{"formula": "non-crystalline In–Ga–Zn oxide with [In]:[Ga]:[Zn] = 2:1:1", "case": "In atom (neighbours O at 2.06, 2.07, 2.08, 2.13 and 2.50 Å; nearest metal Ga at 3.11 Å; 2.34 Å from the defect) at an O vacancy (charge +1; the missing O was bonded to 3 In and 1 Zn; nearest metals In at 2.0 Å, Zn at 2.1 Å, In at 2.3 Å, In at 2.3 Å and In at 3.7 Å)", "xc": "LAK on r2SCAN geometries", "remark": "a learned potential made the glass; it may ionize in a larger cell; this form is never the stable one in HSE06", "s-orbital spin population in the atom's PAW sphere [electrons]": 0.009, "α minus β p-electron population in the atom's PAW sphere [electrons]": 0.005, "atomic d spin population ρd within the PAW radius [electrons]": 0.004}
{"formula": "W_Al at the Σ5 (310)[001] STGB in L1₂ Al3Sc", "case": "on the most open Al site of the GB, 1 solute/1.06 nm²", "xc": "r2SCAN", "remark": "not checked against measurements", "E_seg vs. substitutional solute in bulk Al3Sc (E_seg < 0: segregation favored) [eV]": 0.25}
{"formula": "[Fe(C4H5NO4)(H2O)3]⁺ in aqueous solution", "case": "octahedral, sextet, ligand bound by 1 amine N and 2 carboxyl O; ligand, in any protonation state: L-aspartate", "xc": "ωB97M-V/SMD//B3LYP-D4 with no outer waters", "Fe partial atomic charge (IAO) [e]": 1.91, "intrinsic atomic orbital charge on the L-aspartate ligand [e]": -1.29, "IAO charge per coordinated H2O (avg.) [e]": 0.12, "q_IAO(most positive H) [e]": 0.449, "electron spin population at the iron centre": 4.32}
{"formula": "the reaction cyclo[C(CC)CCHCHCHCH]* → cyclo[CCCHCHCHCH]* + C2* on Mo(111)", "xc": "optB88-vdW//rev-vdW-DF2", "remark": "not checked against measurements", "ΔrE for separately adsorbed species [eV]": -0.38}
{"formula": "amorphous ternary oxide containing indium and zinc in a mole ratio of 1 to 1", "case": "O atom (bonded to 2 In and 2 Zn at 2.00 to 2.29 Å), defect-free quenched configuration #4", "xc": "LAK on r2SCAN geometries", "remark": "such values missed their lab check; a learned potential made the glass", "¹⁷O quadrupolar coupling constant C_Q [MHz]": -2.47}
{"formula": "NH3/TaC(100) adsorption system with a bare substrate", "case": "molecular adsorption, coverage 0.78 nm⁻²", "xc": "vdW-DF2", "shortest adsorbate–surface N–Ta distance [angstrom]": 2.40}
{"formula": "reaction Mo((CH3)3CN)(NH2)* → Mo((CH3)3CN)* + NH2* on Mo/N-terminated β-Mo2N(001)", "xc": "optB88-vdW//rev-vdW-DF2", "remark": "this method puts whole depositions too far uphill; the program warned about an electronic state", "ΔrE for separately adsorbed species [eV]": 1.13}
{"formula": "AlN(10-10), with one NH2 on each top Al and one H on each top N", "case": "reaction N-H* + AlMe2Cl → N-AlMeCl* + CH4 (first ligand exchange), 0.93 nm² cell", "xc": "rev-vdW-DF2//r2SCAN+rVV10", "remark": "not checked against measurements", "reactant adsorption energy (negative if bound) [eV]": -1.58, "reaction energy ΔE, separated reactants → separated products [eV]": -2.42, "E(separated products, best site found) − E(separated reactants) [eV]": -2.61, "ΔE_rxn from the separated reactants to the adsorbed products, prior to desorption [eV]": -2.53, "desorption energy of the gaseous product [eV]": 0.11}
{"formula": "neutral Li atom interacting with a neutral Tl atom in vacuum", "case": "energies in the center-of-mass system, collision at zero impact parameter, lowest state found", "xc": "scalar-relativistic LDA", "remark": "not checked against measurements", "distance of closest approach r0 at E = 300 eV [angstrom]": 0.558, "distance of closest approach r0 at E = 1000 eV [angstrom]": 0.3638, "distance of closest approach r0 at E = 3000 eV [angstrom]": 0.2268}
{"formula": "N dangling bond (backed by two Si and one Ga) near the interface of Si3N4 on the polar faces of GaN", "case": "1.5 Å into the amorphous Si3N4 from interface 1, the Ga face, (0001), of GaN against Si3N4, total charge 0, reaction: N-H → bare N + H on a nearby anion", "xc": "r2SCAN", "remark": "one path at one site in one model; not checked against measurements", "Ea (forward) [eV]": 0.37, "Ea,rev [eV]": 0.26, "reaction energy, ΔE [eV]": 0.11}
{"formula": "amorphous InGaZnO4 with a low mass density of 5.24 g cm⁻³", "case": "Zn atom (bonded to 4 O; 3.50 Å from the defect) at interstitial H (charge +1; as a hydroxyl; nearest metals Zn at 2.5 Å, Zn at 2.6 Å, Zn at 2.6 Å, In at 2.7 Å and In at 3.2 Å)", "xc": "r2SCAN", "remark": "not checked against measurements; a learned potential made the glass; includes a lasting rearrangement of the glass; without the cell's charged background, about 0.2 eV higher per unit of positive charge; with the core hole its sign may differ", "initial-state Zn 1s core-level binding energy shift relative to the Zn average in the defect-free film [eV]": 0.14, "initial-state ΔBE(Zn 1s) vs. the same atom without the defect [eV]": 0.07}
{"formula": "the gas-phase reaction SiH3OCH(CH2N(CH3)2)(CH3) → SiHOCH(CH2N(CH3)2)(CH3) + H2", "xc": "ωB97M(2)//PBE0-D3(BJ)", "remark": "the same calculation in ωB97M-V missed its lab check on main-group barriers", "enthalpy of activation at 298 K for a single step [kJ/mol]": 263.1}